Simulation summary

Calculations on Ba5Bi2OSe in P4/mmm with r²SCAN+rVV10 yield a computed smallest direct gap of 0.77 eV and a computed band gap including spin-orbit coupling of 0.25 eV. With r²SCAN+rVV10, we obtain for C16H13ClO2 in #4 a computed smallest direct gap of 3.45 eV. With r²SCAN+rVV10, we obtain for C8H18Cl2N2PtS2 in #2 a computed smallest direct gap of 2.99 eV and a computed band gap including spin-orbit coupling of 2.79 eV. Calculations on CmBO3 in #62 with r2SCAN yield a computed smallest direct gap of 3.76 eV. With HSE06, we obtain for Cs2Rb3IO6 in #12 a computed smallest direct gap of 3.39 eV, a computed band gap including spin-orbit coupling of 3.38 eV and a computed minimum direct band gap with spin-orbit coupling of 3.39 eV. Calculations on Ag3(SO4)F in #215 with HSE06 yield a computed smallest direct gap of 3.77 eV and a computed band gap including spin-orbit coupling of 2.55 eV. With HSE06, we obtain for Rb2NaEuF6 in #87 a computed smallest direct gap of 5.23 eV. With HSE06, we obtain for C20H14F2N2 in #14 a computed smallest direct gap of 2.50 eV and a computed band gap including spin-orbit coupling of 2.46 eV.